Simulation summary

1. a single Au adatom at a B step (with a triangular microfacet) of Cu(111): transition-state theory on r2SCAN+rVV10 (remark: this method missed its lab check on barriers) rate per path of descending the step by a hop (25 °C) 37000 s⁻¹, rate per path of descending the step by a hop (100 °C) 1.2e+06 s⁻¹, rate per path of descending the step by a hop (250 °C) 6.5e+07 s⁻¹, rate per path of descending the step by a hop (400 °C) 5.9e+08 s⁻¹